DFT results

Within GGA-PBEsol, MgAgSn(110) surface in F-43m, no. 216 (18.2 Å slab) is found to have a DOS near E_F (about ±0.2 eV) of 0.397 states/eV per atom.
Within r²SCAN+rVV10, In substituting for Ga (next to 4 As) in Ga3Al3P4As2 in P-4m2 (1 in 12) is found to have a substitution energy E_sub of 0.4 eV.
orthorhombic perovskite scandium chromite(001) surface (10.0 Å slab) was studied in r²SCAN (remark: not the ground state), where its magnetic moment per atom equals 0.6 μ_B/atom.
The Ga(Sn) defect in MgAg2SnSe4 in I-4, no. 82 (substituted fraction x = 1/4) was studied in LDA+SOC, where its substitution energy E_sub equals -0.1 eV.
TaCoCuAl(110) surface in F-43m, no. 216 (10.5 Å slab) was studied in r²SCAN+rVV10, where its vacuum work function equals 4.8 eV.
AuN2Te in P-1, no. 2 was studied in HSE06+D3(BJ), where its enthalpy of formation equals 0.1 eV atom⁻¹.
KCaClBr2 in Cmcm, no. 63 was studied in r²SCAN, where its lattice parameter a equals 4.252 angstrom, its cell parameter along the b axis equals 14.09 angstrom and its length of lattice vector c equals 10.23 angstrom.
Within r²SCAN+rVV10, an isolated sheet of Hf3Te2 in I4/mmm, no. 139 (2-layer-thick film) is found to have a DOS near E_F (about ±0.2 eV) of 0.392 states/eV per atom.